Simulation summary

According to r2SCAN meta-GGA, orthorhombic RhCoBaAsP [#21] ((1,1) superlattice) has an average DOS within approximately ±0.4 eV of the Fermi level of 0.744 states/eV per atom.

At the DFT (PBEsol) level, Ca4AgAuO6 [C2/m] (2 + 2 superlattice) shows a ΔEf of -2.07 eV per atom.

At the r2SCAN meta-GGA level, tetragonal PtCaSi [#129] shows a ΔEf of -0.84 eV per atom.

At the r2SCAN meta-GGA level, VWC2 [Imm2] shows a ΔEf of -0.19 eV per atom.